Computed values

1. substitutional oxygen impurity on a host site 2.3 Å below the stepped (10-15) face of ruthenium, optimized geometry has O off its nominal site: RPBE on rescaled rev-vdW-DF2 geometries (remark: the same calculation in rev-vdW-DF2 missed its lab check on pure metals; metastable, as the impurity lies over 1 eV lower away from the site) E_sub (O from H2O(g) − H2(g), Ru to Ru(s)) 3.64 eV, segregation energy ΔE_seg referenced to a like site 3.9 Å beneath the surface (negative values favour this site) -0.29 eV
2. Mg in place of one Al atom in the top plane of the Al(111) surface: BEEF-vdW on rescaled rev-vdW-DF2 geometries (remark: the same calculation in rev-vdW-DF2 missed its lab check on pure metals) substitution energy of Mg for Al relative to bulk Mg and bulk Al -0.18 eV, segregation energy ΔE_seg referenced to a like site 4.7 Å beneath the surface (negative values favour this site) -0.33 eV
3. F in place of one Si atom 5.3 Å below the Si-terminated ZrSi2(021) surface, axes c < a < b: RPBE on rescaled rev-vdW-DF2 geometries (remark: the same calculation in rev-vdW-DF2 missed its lab check on pure metals) formation energy of substitutional F on the Si site relative to HF(g) − 1/2 H2(g) and Si(s) 1.96 eV
4. single Ni dopant replacing a host atom 2.1 Å under the Cu(111) surface: RPBE on rescaled rev-vdW-DF2 geometries (remark: the same calculation in rev-vdW-DF2 missed its lab check on pure metals) substitution energy relative to bulk Cu and ferromagnetic bulk Ni 0.00 eV, segregation energy ΔE_seg referenced to a like site 4.1 Å beneath the surface (negative values favour this site) 0.05 eV
5. substitutional Ge at the Si site 1.6 Å below the Ni/Si-terminated NiSi(010) surface, b < a < c setting: r2SCAN+rVV10 on rescaled rev-vdW-DF2 geometries (remark: the same calculation in rev-vdW-DF2 missed its lab check on pure metals) substitution energy of Ge for Si relative to bulk Ge and bulk Si 0.58 eV, segregation energy ΔE_seg referenced to a like site 5.0 Å beneath the surface (negative values favour this site) 0.09 eV
6. C in place of one Ti atom 4.2 Å below the TiN(100) surface, optimized geometry has C off its nominal site: BEEF-vdW on rescaled rev-vdW-DF2 geometries (remark: the same calculation in rev-vdW-DF2 missed its lab check on pure metals; run without spin, though it may be magnetic) reaction energy for C substitution on the Ti site, consuming CH4(g) and producing 2 H2(g) and Ti(s) 8.02 eV
7. single Zr_Si defect 1.5 Å beneath the Si-terminated CoSi2(111) surface: BEEF-vdW on rescaled rev-vdW-DF2 geometries (remark: the same calculation in rev-vdW-DF2 missed its lab check on pure metals; the thin clean slab is slightly more stable with its upper planes slid) substitution energy of Zr for Si relative to bulk Zr and bulk Si 0.49 eV, segregation energy ΔE_seg referenced to a like site 6.1 Å beneath the surface (negative values favour this site) -0.04 eV
8. substitutional Ti at the Ni site 2.1 Å below the Al/Ni-terminated NiAl(110) surface: rev-vdW-DF2 (remark: this method missed its lab check on pure metals) substitution energy of Ti for Ni relative to solid Ti and ferromagnetic bulk Ni 1.38 eV, segregation energy ΔE_seg referenced to a like site 4.2 Å beneath the surface (negative values favour this site) -0.24 eV
9. Ag_Ru substitutional defect in amorphous Ru50Ta50, mean of the per-site values: RPBE on r2SCAN geometries (remark: not checked against measurements; a learned potential made the glass; only 2 sites gave a value) formation energy of the substitutional atom, bulk Ag and Ru references 1.43 eV
10. substitutional Al at the Nb site 4.1 Å below the Si-terminated NbSi2(10-12) surface: RPBE on rescaled rev-vdW-DF2 geometries (remark: the same calculation in rev-vdW-DF2 missed its lab check on pure metals) substitution energy of Al for Nb relative to bulk Al and bulk Nb 3.01 eV
11. Ga substituting for one W atom at a depth of 1.2 Å in Si-terminated tetragonal WSi2(112), optimized geometry has Ga off its nominal site: RPBE on rescaled rev-vdW-DF2 geometries (remark: the same calculation in rev-vdW-DF2 missed its lab check on pure metals) ΔE for host + GaH3(g) → host with Ga in place of one W + 3/2 H2(g) + W(s) 1.01 eV, segregation energy ΔE_seg referenced to a like site 5.1 Å beneath the surface (negative values favour this site) -0.97 eV
12. Cu on Ta's site in amorphous TaB2, mean over sites: PBEsol on r2SCAN geometries (remark: not checked against measurements; a learned potential made the glass) formation energy of the substitutional atom, bulk Cu and Ta references 2.15 eV
13. substitutional Ge at the Ru site 4.3 Å below the Al-terminated RuAl(100) surface: r2SCAN+rVV10 on rescaled rev-vdW-DF2 geometries (remark: the same calculation in rev-vdW-DF2 missed its lab check on pure metals) substitution energy of Ge for Ru relative to bulk Ge and bulk Ru 0.80 eV
14. one tungsten atom incorporated in MnP-type RhSi at the silicon lattice site 2.6 Å below the (011) surface terminated by silicon, b < a < c setting: RPBE on rescaled rev-vdW-DF2 geometries (remark: the same calculation in rev-vdW-DF2 missed its lab check on pure metals; a whole plane shifted sideways, so it may depend on the slab's size) substitution energy of W for Si relative to bulk W and bulk Si 2.73 eV
15. F_Rh in the outermost atomic layer of Rh(111), optimized geometry has F off its nominal site: r2SCAN+rVV10 on rescaled rev-vdW-DF2 geometries (remark: the same calculation in rev-vdW-DF2 missed its lab check on pure metals; the slab may have a lower magnetic state) formation energy of substitutional F on the Rh site relative to HF(g) − 1/2 H2(g) and Rh(s) 1.04 eV, segregation energy ΔE_seg referenced to a like site 4.3 Å beneath the surface (negative values favour this site) -2.74 eV
16. Ga in place of one Al atom 4.1 Å below the Al/Co-terminated CoAl(110) surface: r2SCAN+rVV10 on rescaled rev-vdW-DF2 geometries (remark: the same calculation in rev-vdW-DF2 missed its lab check on pure metals; the slab may have a lower magnetic state) ΔE for host + GaH3(g) → host with Ga in place of one Al + 3/2 H2(g) + Al(s) -0.88 eV
17. Si-terminated NiSi2(111) slab with one Sb atom substituted for Si in its uppermost atomic plane: RPBE on rescaled rev-vdW-DF2 geometries (remark: the same calculation in rev-vdW-DF2 missed its lab check on pure metals) ΔE for host + SbH3(g) → host with Sb in place of one Si + 3/2 H2(g) + Si(s) -1.34 eV, segregation energy ΔE_seg referenced to a like site 4.6 Å beneath the surface (negative values favour this site) -2.08 eV
18. substitutional C at the Si site 0.6 Å below the Co/Si-terminated CoSi(100) surface, optimized geometry has C off its nominal site: RPBE on rescaled rev-vdW-DF2 geometries (remark: the same calculation in rev-vdW-DF2 missed its lab check on pure metals; the clean slab may be magnetic) reaction energy for C substitution on the Si site, consuming CH4(g) and producing 2 H2(g) and Si(s) 4.32 eV
19. Mg_Pd in the outermost atomic layer of Pd(100): BEEF-vdW on rescaled rev-vdW-DF2 geometries (remark: the same calculation in rev-vdW-DF2 missed its lab check on pure metals) substitution energy of Mg for Pd relative to bulk Mg and bulk Pd -1.97 eV, segregation energy ΔE_seg referenced to a like site 3.9 Å beneath the surface (negative values favour this site) 0.20 eV
20. substitutional Cu at the Mo site 1.7 Å below the Si-terminated (10-11) surface of hexagonal MoSi2: rev-vdW-DF2 (remark: this method missed its lab check on pure metals) substitution energy of Cu for Mo relative to bulk Cu and bulk Mo 1.90 eV, segregation energy ΔE_seg referenced to a like site 4.6 Å beneath the surface (negative values favour this site) -0.83 eV
21. single Hf-for-Ti substitution 1.8 Å under the terminating Si plane of C54 TiSi2(111), a < b < c setting: RPBE on rescaled rev-vdW-DF2 geometries (remark: the same calculation in rev-vdW-DF2 missed its lab check on pure metals; the clean surface is partly reconstructed) substitution energy of Hf for Ti relative to bulk Hf and bulk Ti -0.06 eV, segregation energy ΔE_seg referenced to a like site 4.7 Å beneath the surface (negative values favour this site) -0.40 eV
22. Sn in place of one Al atom in the top plane of the Al-terminated Al3Ta(110) surface: r2SCAN+rVV10 on rescaled rev-vdW-DF2 geometries (remark: the same calculation in rev-vdW-DF2 missed its lab check on pure metals) energy to substitute tin for aluminum, with solid α-tin and solid aluminum as reservoirs -0.05 eV, segregation energy ΔE_seg referenced to a like site 5.3 Å beneath the surface (negative values favour this site) -1.17 eV
23. substitutional Ag at the Sc site 4.9 Å below the Al/Sc-terminated Al3Sc(111) surface: BEEF-vdW on rescaled rev-vdW-DF2 geometries (remark: the same calculation in rev-vdW-DF2 missed its lab check on pure metals) substitution energy of Ag for Sc relative to bulk Ag and bulk Sc 2.74 eV
24. substitutional Pt at the Ru site 4.2 Å below the Ru/Si-terminated (110) surface of CsCl-type RuSi: r2SCAN+rVV10 on rescaled rev-vdW-DF2 geometries (remark: the same calculation in rev-vdW-DF2 missed its lab check on pure metals) substitution energy of Pt for Ru relative to bulk Pt and bulk Ru 0.91 eV